1. Pb4GeSn3 in P-43m: DFT-PBEsol formation energy 0.2 eV/atom
2. CaScLiS$_{3}$ in C2/m, No. 12: PET-MAD-S 1.6 (machine-learned potential) formation energy -2.2 eV/atom
3. La6As2Se3S in C2: hybrid DFT (HSE06) formation energy -2.1 eV/atom
4. Sr2K3TlO4 in Cm: rVV10 formation energy -1.9 eV/atom
5. TiV2Si2C5 in P3m1: PET-MAD-S 1.6 (machine-learned potential) formation energy -0.2 eV/atom
6. InAl$_{3}$P$_{3}$Sb in P3m1, No. 156: DFT-PBEsol formation energy -0.3 eV/atom
7. NaBeAs in P4/nmm, No. 129: PBEsol+D3(BJ) formation energy -0.4 eV/atom
8. Ge$_{3}$Si$_{2}$C in P3m1, No. 156: SG4 formation energy 0.3 eV/atom
9. LuScCu2O2Se2 in P4mm: rSCAN (remark: doubtful: it includes the strain energy of another functional's geometry) formation energy -2.1 eV/atom
10. Al$_{3}$P$_{2}$Sb in Cm, No. 8: hybrid DFT (HSE06) formation energy -0.5 eV/atom
11. YAgGe in P63mc: RPA@r²SCAN (remark: doubtful: it includes the strain energy of another functional's geometry) formation energy -0.7 eV/atom
12. Mo$_{6}$CuAg in Pm$\bar{3}$, No. 200: DFT (r2SCAN) formation energy 0.3 eV/atom
13. InGa$_{3}$Sb$_{4}$ in R3m, No. 160: DFT (r2SCAN) formation energy -0.2 eV/atom
14. TiVW2N2 in Imm2: PET-OMAD-S (machine-learned potential) formation energy -0.7 eV/atom
15. BaScB$_{2}$O$_{6}$ in R$\bar{3}$, No. 148: SevenNet-0 (machine-learned potential) formation energy -2.8 eV/atom
16. LaIn2Al in P4/mmm: DFT (r2SCAN) formation energy -0.5 eV/atom